Relaxed structures from a DFT study of the ligand transfer Cl* + Zn(C2H5)2 → C2H5* + ZnCl(C2H5), which hands C2H5 to a top Mg atom (originally bonded to 5 Cl) on MgCl2(10-14)

They can include metastable forms and reference structures, such as a clean host or a free molecule. Learned potentials proposed many of the starting structures, and made any amorphous part.

A slab (C4Cl48H10Mg24Zn), relaxed in r2SCAN+rVV10 with the first 18 atoms held:
87
Lattice="13.0282 0 0 -5.1109 11.9838 0 0 0 25" pbc="T T F"
Cl 9.892 1.832 6.002
Cl 6.869 3.83 6.003
Cl 3.846 5.826 6.003
Cl 0.823 7.823 6.002
Cl -2.2 9.82 6
Cl 7.805 11.818 6
Cl 5.068 1.102 6.438
Cl 2.045 3.099 6.439
Cl -0.978 5.096 6.438
Cl 9.027 7.093 6.437
Cl 6.004 9.091 6.437
Cl 2.981 11.088 6.438
Mg 7.574 1.609 6.532
Mg 4.551 3.606 6.533
Mg 1.528 5.603 6.533
Mg -1.496 7.6 6.531
Mg 8.51 9.597 6.531
Mg 5.486 11.595 6.531
Mg 4.959 0.936 8.922
Mg 1.936 2.931 8.921
Mg -1.088 4.93 8.919
Mg 8.918 6.927 8.919
Mg 5.892 8.923 8.919
Mg 2.871 10.922 8.921
Cl 2.509 0.509 8.973
Cl 7.43 1.39 8.959
Cl -0.518 2.509 8.97
Cl 4.407 3.386 8.96
Cl 9.488 4.505 8.971
Cl 1.383 5.383 8.959
Cl 6.467 6.501 8.97
Cl -1.64 7.381 8.958
Cl 3.44 8.501 8.973
Cl 8.365 9.378 8.957
Cl 0.42 10.498 8.973
Cl 5.341 11.376 8.958
Cl 4.895 0.839 11.442
Cl 1.873 2.835 11.438
Cl -1.151 4.834 11.439
Cl 3.931 5.956 11.434
Cl 8.855 6.831 11.439
Cl 0.903 7.953 11.449
Cl 5.829 8.829 11.436
Cl -2.11 9.944 11.448
Cl 2.807 10.826 11.442
Cl 7.893 11.945 11.431
Mg 2.444 0.414 11.492
Cl 9.973 1.963 11.458
Mg -0.579 2.41 11.485
Cl 6.961 3.955 11.46
Mg 9.428 4.412 11.487
Mg 6.401 6.408 11.486
Mg 3.378 8.405 11.493
Mg 0.357 10.404 11.492
Mg 9.843 1.737 13.888
Mg 6.804 3.745 13.888
Mg 3.781 5.718 13.853
Mg 0.768 7.721 13.872
Mg -2.271 9.727 13.872
Mg 7.732 11.71 13.854
Cl 2.322 0.232 13.982
Cl -0.686 2.225 13.961
Cl 9.325 4.254 13.983
Cl 6.274 6.238 13.963
Cl 3.261 8.224 13.98
Cl 0.236 10.22 13.978
Cl 1.453 5.48 14.309
Cl 8.426 9.474 14.302
Cl 7.524 1.53 14.421
Cl 4.483 3.499 14.385
Cl 5.416 11.487 14.384
Cl -1.557 7.504 14.452
H -0.812 4.437 15.823
H 8.389 6.982 15.808
Zn 10.263 5.658 16.779
C 8.663 6.739 16.839
C -1.152 4.599 16.85
H 7.828 6.151 17.24
H -1.376 3.603 17.252
H 0.222 6.242 17.289
H -3.376 8.641 17.277
H 0.899 4.658 17.628
C 8.82 8.033 17.646
H 7.926 8.662 17.594
C -0.025 5.245 17.665
H -0.296 5.362 18.717
H 9.019 7.834 18.702

A slab (C4Cl48H10Mg24Zn), relaxed in r2SCAN+rVV10 with the first 18 atoms held:
87
Lattice="13.0282 0 0 -5.1109 11.9838 0 0 0 25" pbc="T T F"
Cl 9.892 1.832 6.002
Cl 6.869 3.83 6.003
Cl 3.846 5.826 6.003
Cl 0.823 7.823 6.002
Cl -2.2 9.82 6
Cl 7.805 11.818 6
Cl 5.068 1.102 6.438
Cl 2.045 3.099 6.439
Cl -0.978 5.096 6.438
Cl 9.027 7.093 6.437
Cl 6.004 9.091 6.437
Cl 2.981 11.088 6.438
Mg 7.574 1.609 6.532
Mg 4.551 3.606 6.533
Mg 1.528 5.603 6.533
Mg -1.496 7.6 6.531
Mg 8.51 9.597 6.531
Mg 5.486 11.595 6.531
Mg 4.963 0.939 8.917
Mg 1.931 2.929 8.918
Mg -1.091 4.928 8.925
Mg 8.913 6.92 8.919
Mg 5.895 8.927 8.918
Mg 2.875 10.927 8.921
Cl 2.509 0.509 8.963
Cl 7.437 1.394 8.961
Cl -0.529 2.505 8.987
Cl 4.408 3.388 8.957
Cl 9.488 4.493 8.994
Cl 1.381 5.381 8.957
Cl 6.462 6.501 8.972
Cl -1.643 7.378 8.956
Cl 3.443 8.502 8.964
Cl 8.364 9.377 8.955
Cl 0.422 10.499 8.959
Cl 5.344 11.383 8.96
Cl 4.901 0.839 11.429
Cl 1.883 2.837 11.424
Cl -1.141 4.848 11.443
Cl 3.931 5.951 11.445
Cl 8.85 6.842 11.43
Cl 0.908 7.944 11.443
Cl 5.828 8.834 11.434
Cl -2.121 9.947 11.428
Cl 2.805 10.825 11.435
Mg 2.449 0.417 11.477
Mg -0.585 2.418 11.503
Cl 6.955 3.959 11.477
Mg 9.434 4.411 11.513
Mg 6.402 6.412 11.49
Mg 3.376 8.404 11.476
Mg 0.355 10.398 11.468
Cl 7.895 11.946 11.455
Cl 9.993 1.988 11.664
Mg 6.828 3.781 13.902
Mg 3.786 5.734 13.868
Mg 0.769 7.738 13.872
Mg -2.261 9.718 13.851
Cl 0.229 10.235 13.938
Mg 7.793 11.753 13.876
Cl 2.371 0.24 13.967
Cl -0.526 2.277 13.977
Cl 9.287 4.404 13.994
Cl 6.271 6.274 13.98
Cl 3.271 8.239 13.958
Mg 9.982 1.947 14.221
Cl 4.509 3.519 14.413
Cl 1.472 5.518 14.418
Cl -1.551 7.505 14.402
Cl 8.451 9.518 14.404
Cl 5.468 11.558 14.447
Cl 7.578 1.58 14.516
H 2.534 10.438 15.681
H 10.654 3.09 15.897
C 10.42 2.405 16.723
C 2.231 10.633 16.71
H 1.406 11.347 16.664
Zn 9.347 0.748 16.793
H 12.362 1.394 16.828
H 1.831 9.696 17.119
C 11.743 2.064 17.429
H 9.813 3.054 17.369
C 3.399 11.165 17.539
H -0.686 2.955 17.634
H 4.184 10.404 17.614
H 11.569 1.563 18.384
H 3.08 11.375 18.565

A slab (C4Cl48H10Mg24Zn), relaxed in r2SCAN+rVV10 with the first 18 atoms held:
87
Lattice="13.0282 0 0 -5.1109 11.9838 0 0 0 25" pbc="T T F"
Cl 9.892 1.832 6.002
Cl 6.869 3.83 6.003
Cl 3.846 5.826 6.003
Cl 0.823 7.823 6.002
Cl -2.2 9.82 6
Cl 7.805 11.818 6
Cl 5.068 1.102 6.438
Cl 2.045 3.099 6.439
Cl -0.978 5.096 6.438
Cl 9.027 7.093 6.437
Cl 6.004 9.091 6.437
Cl 2.981 11.088 6.438
Mg 7.574 1.609 6.532
Mg 4.551 3.606 6.533
Mg 1.528 5.603 6.533
Mg -1.496 7.6 6.531
Mg 8.51 9.597 6.531
Mg 5.486 11.595 6.531
Mg 4.961 0.938 8.919
Mg 1.93 2.927 8.918
Mg -1.09 4.927 8.924
Mg 8.916 6.921 8.918
Mg 5.896 8.929 8.917
Mg 2.874 10.928 8.922
Cl 2.507 0.507 8.969
Cl 7.436 1.394 8.961
Cl -0.529 2.504 8.988
Cl 4.406 3.386 8.957
Cl 9.49 4.493 8.99
Cl 1.381 5.38 8.957
Cl 6.463 6.504 8.964
Cl -1.642 7.379 8.956
Cl 3.442 8.503 8.96
Cl 8.366 9.378 8.955
Cl 0.421 10.499 8.964
Cl 5.343 11.383 8.96
Cl 4.9 0.839 11.434
Cl 1.882 2.837 11.427
Cl -1.143 4.848 11.443
Cl 3.931 5.946 11.431
Cl 8.85 6.84 11.428
Cl 0.902 7.947 11.445
Cl 5.826 8.834 11.43
Cl -2.117 9.947 11.442
Cl 2.807 10.823 11.436
Mg 2.448 0.417 11.486
Mg -0.584 2.417 11.503
Cl 6.955 3.963 11.455
Mg 9.433 4.409 11.51
Mg 6.401 6.415 11.478
Mg 3.374 8.4 11.468
Mg 0.357 10.399 11.477
Cl 7.893 11.944 11.463
Cl 9.994 1.986 11.653
Mg 6.815 3.789 13.873
Mg 3.777 5.73 13.854
Mg 0.77 7.738 13.874
Cl 3.274 8.224 13.943
Mg -2.259 9.725 13.866
Mg 7.775 11.748 13.886
Cl 2.366 0.241 13.975
Cl -0.535 2.278 13.978
Cl 9.274 4.391 13.995
Cl 6.268 6.271 13.967
Cl 0.243 10.237 13.958
Mg 9.976 1.932 14.208
Cl 7.548 1.563 14.421
Cl 4.502 3.518 14.404
Cl 1.464 5.512 14.407
Cl -1.548 7.512 14.414
Cl 8.45 9.516 14.407
Cl 5.458 11.563 14.477
H 2.574 10.443 15.662
H 10.673 3.057 15.898
C 10.368 2.393 16.717
C 2.774 10.284 16.722
Zn 9.004 0.966 16.786
H 12.124 1.086 16.764
H 3.757 9.814 16.788
H 2.038 9.559 17.09
C 11.639 1.844 17.384
H 9.884 3.114 17.39
H 6.815 0.03 17.467
C 2.718 11.599 17.501
H -0.653 2.628 17.574
H 11.412 1.366 18.34
H 2.946 11.432 18.558

A slab (C2Cl47H5Mg24), relaxed in r2SCAN+rVV10 with the first 18 atoms held:
78
Lattice="13.0282 0 0 -5.1109 11.9838 0 0 0 25" pbc="T T F"
Cl 9.892 1.832 6.002
Cl 6.869 3.83 6.003
Cl 3.846 5.826 6.003
Cl 0.823 7.823 6.002
Cl -2.2 9.82 6
Cl 7.805 11.818 6
Cl 5.068 1.102 6.438
Cl 2.045 3.099 6.439
Cl -0.978 5.096 6.438
Cl 9.027 7.093 6.437
Cl 6.004 9.091 6.437
Cl 2.981 11.088 6.438
Mg 7.574 1.609 6.532
Mg 4.551 3.606 6.533
Mg 1.528 5.603 6.533
Mg -1.496 7.6 6.531
Mg 8.51 9.597 6.531
Mg 5.486 11.595 6.531
Mg 4.953 0.931 8.915
Mg 1.933 2.933 8.925
Mg -1.081 4.936 8.921
Mg 8.92 6.936 8.92
Mg 5.895 8.922 8.924
Mg 2.869 10.915 8.914
Cl 2.502 0.509 8.98
Cl 7.426 1.383 8.958
Cl -0.517 2.515 8.988
Cl 4.407 3.383 8.96
Cl 9.498 4.52 8.971
Cl 1.39 5.387 8.958
Cl 6.472 6.505 8.987
Cl -1.634 7.391 8.956
Cl 3.442 8.495 8.98
Cl 8.366 9.386 8.956
Cl 0.414 10.49 8.972
Cl 5.338 11.375 8.958
Cl 4.892 0.831 11.434
Cl 9.963 1.993 11.441
Cl 1.876 2.842 11.443
Cl 6.991 3.957 11.44
Cl -1.135 4.857 11.439
Cl 8.868 6.855 11.439
Cl 5.833 8.834 11.442
Cl 2.801 10.82 11.434
Mg 2.428 0.421 11.501
Mg -0.584 2.429 11.519
Mg 9.449 4.446 11.489
Cl 3.947 5.943 11.465
Mg 6.418 6.409 11.518
Cl 0.913 7.942 11.462
Mg 3.39 8.392 11.5
Cl -2.125 9.949 11.462
Mg 0.345 10.386 11.483
Cl 7.874 11.956 11.465
H 7.833 0.5 13.846
Mg 9.615 1.805 13.848
Mg 6.949 3.566 13.848
H 6.444 1.403 13.857
Mg 3.862 5.706 13.893
Mg 0.789 7.717 13.886
Mg -2.286 9.749 13.887
Mg 7.687 11.788 13.893
Cl 2.333 0.263 13.98
Cl -0.713 2.269 13.973
Cl 9.356 4.305 13.997
Cl 6.322 6.224 13.972
Cl 3.283 8.242 13.98
Cl 0.253 10.246 13.972
C 7.453 1.43 14.302
Cl 4.603 3.48 14.436
Cl 1.528 5.499 14.413
Cl -1.541 7.534 14.42
Cl 8.411 9.56 14.414
Cl 5.348 11.6 14.437
C 7.307 1.187 15.821
H 6.744 0.278 16.051
H 8.277 1.092 16.319
H 6.789 2.014 16.318

A slab (C4Cl48H10Mg24Zn), relaxed in r2SCAN+rVV10 with the first 18 atoms held:
87
Lattice="13.0282 0 0 -5.1109 11.9838 0 0 0 25" pbc="T T F"
Cl 9.892 1.832 6.002
Cl 6.869 3.83 6.003
Cl 3.846 5.826 6.003
Cl 0.823 7.823 6.002
Cl -2.2 9.82 6
Cl 7.805 11.818 6
Cl 5.068 1.102 6.438
Cl 2.045 3.099 6.439
Cl -0.978 5.096 6.438
Cl 9.027 7.093 6.437
Cl 6.004 9.091 6.437
Cl 2.981 11.088 6.438
Mg 7.574 1.609 6.532
Mg 4.551 3.606 6.533
Mg 1.528 5.603 6.533
Mg -1.496 7.6 6.531
Mg 8.51 9.597 6.531
Mg 5.486 11.595 6.531
Mg 4.959 0.935 8.922
Mg 1.936 2.931 8.921
Mg -1.088 4.93 8.92
Mg 8.917 6.927 8.919
Mg 5.892 8.924 8.919
Mg 2.87 10.922 8.921
Cl 2.509 0.509 8.973
Cl 7.43 1.39 8.959
Cl -0.518 2.509 8.97
Cl 4.408 3.386 8.959
Cl 9.488 4.505 8.971
Cl 1.383 5.383 8.959
Cl 6.467 6.501 8.971
Cl -1.64 7.381 8.958
Cl 3.44 8.501 8.973
Cl 8.365 9.378 8.957
Cl 0.42 10.498 8.974
Cl 5.341 11.376 8.957
Cl 4.895 0.839 11.442
Cl 1.873 2.835 11.437
Cl -1.151 4.835 11.439
Cl 3.93 5.956 11.434
Cl 8.855 6.831 11.439
Cl 5.829 8.829 11.436
Cl 2.807 10.826 11.442
Cl 7.893 11.946 11.431
Mg 2.444 0.414 11.492
Cl 9.973 1.963 11.458
Mg -0.58 2.41 11.485
Cl 6.96 3.955 11.459
Mg 9.427 4.412 11.487
Mg 6.401 6.407 11.486
Cl 0.903 7.953 11.452
Mg 3.378 8.405 11.493
Cl -2.11 9.944 11.45
Mg 0.357 10.404 11.493
Mg 9.843 1.738 13.888
Mg 6.803 3.744 13.887
Mg 3.781 5.72 13.856
Mg 0.769 7.723 13.876
Mg -2.271 9.729 13.874
Mg 7.733 11.712 13.853
Cl 2.323 0.235 13.981
Cl -0.685 2.227 13.96
Cl 9.323 4.255 13.983
Cl 6.275 6.237 13.963
Cl 3.263 8.226 13.98
Cl 0.237 10.223 13.978
Cl 1.454 5.483 14.317
Cl 8.426 9.477 14.302
Cl 7.524 1.53 14.418
Cl 4.482 3.5 14.387
Cl 5.417 11.49 14.388
Cl -1.556 7.507 14.456
H -0.827 4.451 15.813
H 8.388 6.996 15.815
C -1.166 4.592 16.844
Zn 10.253 5.66 16.784
C 8.662 6.754 16.847
H -1.398 3.589 17.223
H 0.222 6.213 17.321
H 7.823 6.174 17.251
H -3.367 8.652 17.273
H 0.879 4.615 17.636
C 8.83 8.049 17.65
H 7.936 8.681 17.605
C -0.038 5.212 17.676
H -0.314 5.311 18.728
H 9.035 7.851 18.704

A slab (C4Cl48H10Mg24Zn), relaxed in r2SCAN+rVV10 with the first 18 atoms held:
87
Lattice="13.0282 0 0 -5.1109 11.9838 0 0 0 25" pbc="T T F"
Cl 9.892 1.832 6.002
Cl 6.869 3.83 6.003
Cl 3.846 5.826 6.003
Cl 0.823 7.823 6.002
Cl -2.2 9.82 6
Cl 7.805 11.818 6
Cl 5.068 1.102 6.438
Cl 2.045 3.099 6.439
Cl -0.978 5.096 6.438
Cl 9.027 7.093 6.437
Cl 6.004 9.091 6.437
Cl 2.981 11.088 6.438
Mg 7.574 1.609 6.532
Mg 4.551 3.606 6.533
Mg 1.528 5.603 6.533
Mg -1.496 7.6 6.531
Mg 8.51 9.597 6.531
Mg 5.486 11.595 6.531
Mg 4.963 0.939 8.917
Mg 1.931 2.929 8.918
Mg -1.09 4.928 8.924
Mg 8.914 6.921 8.919
Mg 5.895 8.928 8.918
Mg 2.875 10.928 8.921
Cl 2.509 0.509 8.964
Cl 7.438 1.395 8.961
Cl -0.529 2.505 8.987
Cl 4.408 3.388 8.957
Cl 9.488 4.493 8.992
Cl 1.382 5.381 8.957
Cl 6.462 6.502 8.971
Cl -1.643 7.378 8.956
Cl 3.443 8.503 8.965
Cl 8.364 9.378 8.955
Cl 0.422 10.499 8.96
Cl 5.344 11.384 8.96
Cl 4.901 0.839 11.43
Cl 1.884 2.837 11.424
Cl -1.141 4.849 11.442
Cl 3.932 5.952 11.446
Cl 8.85 6.843 11.428
Cl 0.908 7.945 11.445
Cl 5.828 8.834 11.434
Cl -2.12 9.946 11.431
Cl 2.806 10.826 11.435
Mg 2.45 0.417 11.479
Mg -0.584 2.419 11.502
Cl 6.955 3.959 11.476
Mg 9.433 4.411 11.511
Mg 6.403 6.413 11.489
Mg 3.377 8.405 11.477
Mg 0.356 10.398 11.47
Cl 7.895 11.947 11.458
Cl 9.993 1.988 11.664
Mg 6.828 3.784 13.901
Mg 3.787 5.735 13.869
Mg 0.769 7.739 13.874
Mg -2.259 9.717 13.854
Cl 0.231 10.235 13.94
Mg 7.795 11.755 13.879
Cl 2.373 0.24 13.968
Cl -0.525 2.28 13.977
Cl 9.286 4.408 13.991
Cl 6.272 6.275 13.98
Cl 3.272 8.24 13.959
Mg 9.984 1.952 14.22
Cl 4.51 3.52 14.412
Cl 1.473 5.519 14.418
Cl -1.549 7.504 14.41
Cl 8.452 9.519 14.406
Cl 7.58 1.583 14.516
Cl 5.471 11.562 14.455
H 2.549 10.449 15.688
H 10.648 3.107 15.888
C 10.417 2.428 16.718
C 2.234 10.65 16.712
H 1.408 11.362 16.651
Zn 9.345 0.77 16.799
H 12.361 1.419 16.831
H 1.832 9.716 17.124
C 11.744 2.099 17.424
H 9.808 3.079 17.359
H -0.686 2.995 17.609
H 4.176 10.434 17.643
C 3.391 11.192 17.55
H 11.574 1.613 18.388
H 3.059 11.412 18.57

A slab (C4Cl48H10Mg24Zn), relaxed in r2SCAN+rVV10 with the first 18 atoms held:
87
Lattice="13.0282 0 0 -5.1109 11.9838 0 0 0 25" pbc="T T F"
Cl 9.892 1.832 6.002
Cl 6.869 3.83 6.003
Cl 3.846 5.826 6.003
Cl 0.823 7.823 6.002
Cl -2.2 9.82 6
Cl 7.805 11.818 6
Cl 5.068 1.102 6.438
Cl 2.045 3.099 6.439
Cl -0.978 5.096 6.438
Cl 9.027 7.093 6.437
Cl 6.004 9.091 6.437
Cl 2.981 11.088 6.438
Mg 7.574 1.609 6.532
Mg 4.551 3.606 6.533
Mg 1.528 5.603 6.533
Mg -1.496 7.6 6.531
Mg 8.51 9.597 6.531
Mg 5.486 11.595 6.531
Mg 4.963 0.937 8.916
Mg 1.931 2.93 8.92
Mg -1.089 4.928 8.927
Mg 8.916 6.921 8.92
Mg 5.895 8.928 8.916
Mg 2.873 10.924 8.919
Cl 2.51 0.511 8.964
Cl 7.436 1.392 8.96
Cl -0.524 2.508 8.987
Cl 4.405 3.387 8.957
Cl 9.491 4.497 8.986
Cl 1.382 5.382 8.958
Cl 6.463 6.505 8.966
Cl -1.641 7.379 8.957
Cl 3.442 8.5 8.963
Cl 8.366 9.377 8.956
Cl 0.42 10.498 8.965
Cl 5.343 11.381 8.959
Cl 4.9 0.839 11.432
Cl 1.876 2.836 11.435
Cl 6.946 3.968 11.434
Cl 3.927 5.953 11.444
Cl 8.851 6.835 11.435
Cl 0.903 7.947 11.443
Cl 5.828 8.831 11.431
Cl -2.112 9.944 11.441
Cl 2.807 10.823 11.432
Cl 7.906 11.944 11.431
Mg 2.455 0.418 11.477
Mg -0.586 2.414 11.508
Mg 9.427 4.403 11.506
Cl -1.146 4.841 11.453
Mg 6.4 6.415 11.481
Mg 3.375 8.404 11.475
Mg 0.36 10.4 11.479
Cl 9.992 1.979 11.588
Mg 6.791 3.747 13.847
Mg 7.78 11.723 13.842
Mg 3.781 5.739 13.869
Mg 0.762 7.729 13.867
Mg -2.255 9.72 13.862
Cl 2.36 0.235 13.963
Cl -0.599 2.221 14
Cl 9.259 4.316 13.995
Cl 6.271 6.254 13.97
Cl 3.262 8.239 13.957
Cl 0.246 10.229 13.966
Mg 9.885 1.843 14.118
Cl 5.422 11.455 14.237
Cl 7.469 1.479 14.254
Cl 4.486 3.516 14.412
Cl 1.465 5.511 14.408
Cl -1.558 7.5 14.396
Cl 8.454 9.508 14.414
H 10.545 2.7 15.943
H 2.507 10.417 15.963
Zn 9.073 0.355 16.469
H 4.765 9.359 16.486
C 9.965 2.114 16.672
H 8.139 3.322 16.716
C 3.065 10.678 16.868
C 4.011 9.537 17.256
H 10.761 1.834 17.376
C 8.981 3.068 17.364
H 3.473 8.594 17.402
H 9.454 4.007 17.664
H 2.317 10.839 17.651
H 4.542 9.749 18.187
H 8.555 2.613 18.261

A slab (C2Cl47H5Mg24), relaxed in r2SCAN+rVV10 with the first 18 atoms held:
78
Lattice="13.0282 0 0 -5.1109 11.9838 0 0 0 25" pbc="T T F"
Cl 9.892 1.832 6.002
Cl 6.869 3.83 6.003
Cl 3.846 5.826 6.003
Cl 0.823 7.823 6.002
Cl -2.2 9.82 6
Cl 7.805 11.818 6
Cl 5.068 1.102 6.438
Cl 2.045 3.099 6.439
Cl -0.978 5.096 6.438
Cl 9.027 7.093 6.437
Cl 6.004 9.091 6.437
Cl 2.981 11.088 6.438
Mg 7.574 1.609 6.532
Mg 4.551 3.606 6.533
Mg 1.528 5.603 6.533
Mg -1.496 7.6 6.531
Mg 8.51 9.597 6.531
Mg 5.486 11.595 6.531
Mg 4.961 0.943 8.904
Mg 1.913 2.923 8.927
Mg -1.104 4.903 8.942
Mg 8.923 6.915 8.927
Mg 5.906 8.941 8.909
Mg 2.884 10.941 8.91
Cl 2.504 0.504 8.952
Cl 7.436 1.402 8.954
Cl -0.537 2.484 9.017
Cl 4.391 3.389 8.956
Cl 9.479 4.492 9.002
Cl 1.366 5.371 8.965
Cl 6.464 6.524 8.966
Cl -1.639 7.364 8.962
Cl 3.453 8.516 8.954
Cl 8.377 9.378 8.957
Cl 0.438 10.503 8.953
Cl 5.355 11.391 8.956
Cl 4.911 0.854 11.397
Cl 1.852 2.813 11.446
Cl 6.907 4.01 11.428
Cl 3.922 5.987 11.44
Cl 8.859 6.828 11.448
Cl 0.923 7.97 11.426
Cl 5.834 8.862 11.431
Cl -2.066 9.95 11.431
Cl 2.835 10.845 11.426
Mg 2.477 0.416 11.454
Cl 9.937 1.935 11.545
Mg 9.395 4.38 11.544
Cl -1.177 4.794 11.485
Mg 6.404 6.44 11.475
Mg 3.381 8.419 11.455
Mg 0.389 10.427 11.461
Cl 7.932 11.882 11.487
Mg -0.619 2.362 11.568
Mg 6.659 3.83 13.853
Mg 3.746 5.825 13.869
Mg 0.782 7.762 13.85
Mg -2.124 9.732 13.853
H 6.134 10.809 13.948
Mg 8.018 11.742 13.911
Cl 2.503 0.267 13.962
Mg 9.479 1.681 14.008
Cl -0.684 2.054 14.018
Cl 9.184 4.203 14.039
Cl 6.262 6.321 13.959
Cl 3.283 8.296 13.959
Cl 0.322 10.248 13.957
Cl 7.067 1.567 14.171
Cl 1.438 5.556 14.377
Cl -1.511 7.505 14.391
Cl 8.62 9.481 14.386
Cl 4.367 3.649 14.489
H 3.792 11.266 14.692
C 5.88 11.028 15.005
C 4.626 11.867 15.078
H 5.847 10.033 15.465
H 6.711 11.533 15.539
H 9.485 0.061 16.131

A slab (C4Cl48H10Mg24Zn), relaxed in r2SCAN+rVV10 with the first 18 atoms held:
87
Lattice="13.0282 0 0 -5.1109 11.9838 0 0 0 25" pbc="T T F"
Cl 9.892 1.832 6.002
Cl 6.869 3.83 6.003
Cl 3.846 5.826 6.003
Cl 0.823 7.823 6.002
Cl -2.2 9.82 6
Cl 7.805 11.818 6
Cl 5.068 1.102 6.438
Cl 2.045 3.099 6.439
Cl -0.978 5.096 6.438
Cl 9.027 7.093 6.437
Cl 6.004 9.091 6.437
Cl 2.981 11.088 6.438
Mg 7.574 1.609 6.532
Mg 4.551 3.606 6.533
Mg 1.528 5.603 6.533
Mg -1.496 7.6 6.531
Mg 8.51 9.597 6.531
Mg 5.486 11.595 6.531
Mg 4.96 0.936 8.917
Mg 1.93 2.929 8.921
Mg -1.089 4.928 8.926
Mg 8.917 6.923 8.919
Mg 5.895 8.93 8.916
Mg 2.873 10.925 8.919
Cl 2.507 0.509 8.967
Cl 7.434 1.391 8.96
Cl -0.525 2.507 8.989
Cl 4.404 3.386 8.957
Cl 9.491 4.497 8.984
Cl 1.382 5.382 8.959
Cl 6.464 6.507 8.963
Cl -1.641 7.379 8.957
Cl 3.443 8.501 8.963
Cl 8.367 9.379 8.956
Cl 0.419 10.497 8.964
Cl 5.343 11.382 8.959
Cl 4.898 0.838 11.431
Cl 1.875 2.836 11.437
Cl 6.946 3.972 11.428
Cl 3.928 5.954 11.441
Cl 8.852 6.835 11.433
Cl 0.906 7.946 11.445
Cl 5.828 8.834 11.431
Cl -2.115 9.944 11.445
Cl 2.806 10.823 11.432
Cl 7.9 11.944 11.444
Mg 2.45 0.416 11.483
Mg -0.586 2.414 11.51
Mg 9.428 4.403 11.502
Cl -1.147 4.841 11.451
Mg 6.401 6.418 11.476
Mg 3.376 8.406 11.477
Mg 0.358 10.398 11.477
Cl 9.992 1.977 11.588
Mg 6.79 3.765 13.84
Mg 3.778 5.737 13.864
Mg 0.764 7.734 13.872
Mg -2.253 9.727 13.871
Mg 7.768 11.725 13.859
Cl 2.358 0.238 13.971
Cl -0.603 2.229 14.002
Cl 9.261 4.318 13.99
Cl 6.274 6.257 13.964
Cl 3.268 8.236 13.963
Cl 0.251 10.231 13.958
Mg 9.886 1.845 14.116
Cl 7.458 1.489 14.217
Cl 5.416 11.47 14.298
Cl 4.49 3.522 14.419
Cl 1.462 5.51 14.398
Cl -1.553 7.509 14.413
Cl 8.454 9.509 14.411
H 2.613 10.355 15.887
H 10.546 2.675 15.958
Zn 8.885 0.462 16.466
H 0.736 11.939 16.567
C 9.919 2.137 16.685
H 8.177 3.468 16.698
C 2.651 10.918 16.825
C 1.235 11.281 17.283
H 10.683 1.807 17.401
C 8.994 3.164 17.357
H 0.602 10.393 17.397
H 3.134 10.262 17.555
H 9.525 4.073 17.651
H 1.238 11.795 18.247
H 8.531 2.75 18.256

A slab (C4Cl48H10Mg24Zn), relaxed in r2SCAN+rVV10 with the first 18 atoms held:
87
Lattice="13.0282 0 0 -5.1109 11.9838 0 0 0 25" pbc="T T F"
Cl 9.892 1.832 6.002
Cl 6.869 3.83 6.003
Cl 3.846 5.826 6.003
Cl 0.823 7.823 6.002
Cl -2.2 9.82 6
Cl 7.805 11.818 6
Cl 5.068 1.102 6.438
Cl 2.045 3.099 6.439
Cl -0.978 5.096 6.438
Cl 9.027 7.093 6.437
Cl 6.004 9.091 6.437
Cl 2.981 11.088 6.438
Mg 7.574 1.609 6.532
Mg 4.551 3.606 6.533
Mg 1.528 5.603 6.533
Mg -1.496 7.6 6.531
Mg 8.51 9.597 6.531
Mg 5.486 11.595 6.531
Mg 4.963 0.938 8.917
Mg 1.93 2.931 8.92
Mg -1.089 4.928 8.927
Mg 8.916 6.922 8.92
Mg 5.894 8.928 8.916
Mg 2.872 10.924 8.919
Cl 2.51 0.511 8.964
Cl 7.435 1.392 8.96
Cl -0.525 2.508 8.987
Cl 4.405 3.387 8.957
Cl 9.491 4.498 8.986
Cl 1.381 5.382 8.959
Cl 6.463 6.505 8.966
Cl -1.642 7.379 8.957
Cl 3.442 8.5 8.963
Cl 8.366 9.377 8.956
Cl 0.42 10.498 8.965
Cl 5.342 11.381 8.959
Cl 4.9 0.839 11.431
Cl 1.876 2.837 11.436
Cl 6.946 3.968 11.434
Cl 3.927 5.952 11.443
Cl 8.851 6.835 11.435
Cl 0.902 7.947 11.443
Cl 5.827 8.831 11.431
Cl -2.113 9.945 11.442
Cl 2.806 10.822 11.431
Cl 7.905 11.944 11.433
Mg 2.454 0.417 11.476
Mg -0.587 2.414 11.508
Mg 9.427 4.404 11.506
Cl -1.147 4.841 11.452
Mg 6.399 6.414 11.482
Mg 3.374 8.403 11.475
Mg 0.359 10.4 11.48
Cl 9.991 1.979 11.587
Mg 6.79 3.747 13.847
Mg 7.78 11.725 13.844
Mg 3.78 5.738 13.869
Mg 0.762 7.73 13.868
Mg -2.256 9.72 13.865
Cl 2.36 0.236 13.964
Cl -0.601 2.224 14
Cl 9.259 4.316 13.994
Cl 6.271 6.253 13.971
Cl 3.261 8.238 13.956
Cl 0.245 10.229 13.967
Mg 9.882 1.844 14.116
Cl 5.423 11.458 14.239
Cl 7.468 1.479 14.251
Cl 4.485 3.516 14.41
Cl 1.464 5.511 14.406
Cl -1.559 7.501 14.397
Cl 8.453 9.51 14.42
H 10.541 2.696 15.95
H 2.516 10.417 15.939
Zn 9.072 0.352 16.472
H 4.78 9.365 16.462
C 9.956 2.114 16.678
H 8.133 3.327 16.702
C 3.069 10.667 16.85
C 4.017 9.525 17.227
H 10.748 1.837 17.388
C 8.968 3.072 17.36
H 3.483 8.575 17.35
H 2.317 10.814 17.632
H 9.44 4.009 17.664
H 4.537 9.721 18.168
H 8.53 2.619 18.253
